Simulation summary

Mo3Ta3N4 (P4mm, no. 99), (110)-oriented surface, 8.6 Å thick film by PBE -> ⟨dNN⟩ 2.099 Å, film thickness measured between the outermost atomic centers 6.848 Å, shortest interatomic distance 2.020 Å
InMo3Se3 (P6_3/m, no. 176), Ga-for-In substitution, substitution level 1/4 by r²SCAN (remark: doubtful: it includes the strain energy of another functional's geometry) -> ΔE_sub 0.58 eV
Sn2Ag (I4/mmm, no. 139), (110)-oriented surface, 4.6 Å thick film by PBEsol -> surface energy σ 0.51 J/m^2
NiFeB2, (010) slab, roughly 9 angstroms thick, using the ordered phase's crystallographic axes, outermost iron atoms replaced by manganese by LDA -> N(E) within ~0.2 eV of EF 0.450 states/eV per atom, spin polarization around the Fermi energy -19.95 %, highest spin moment of any atom 1.940 Bohr magnetons
MoWSi4 (P4/mmm, no. 123), (110)-oriented surface, 9.0 Å thick film by PW91 (remark: doubtful: it includes the strain energy of another functional's geometry) -> surface energy σ 2.15 J/m^2
TiCsBr3 (P6_3/mmc, no. 194) by PBEsol -> enthalpy of formation -1.57 eV per atom
MoW2Ta (C2/c, no. 15), (001)-oriented surface, 9.0 Å thick film by PBEsol -> ⟨dNN⟩ 2.677 Å, film thickness measured between the outermost atomic centers 6.796 Å, shortest interatomic distance 2.648 Å
zinc-blende GaSb (F-43m), (110) surface, 4.3 Å film by PET-OMAD-S (machine-learned potential) -> surface energy σ 0.46 J/m^2